Computed values

RPBE predicts that the (001) surface of SnGe (space group Pmma) (6.3 Å film, hydrogen-capped) has an electron affinity of 4.35 eV.
HSE06+D3(BJ)-ATM gives the (11$\bar{2}$0) surface of ordered Ga$_{0.25}$In$_{0.75}$As (space group R3m) (8.6 Å film) an electron affinity of 3.89 eV.
DFT (PBE) predicts that the (0 0 1) surface of RbAgHfTe$_3$ (space group P2$_1$/m) (10.0 Å film) has an electron affinity of 4.16 eV.
PBE+D3(BJ) gives an isolated sheet of ordered GaSe$_{0.5}$S$_{0.5}$ (space group P3m1) (4 layers) an electron affinity of 3.93 eV.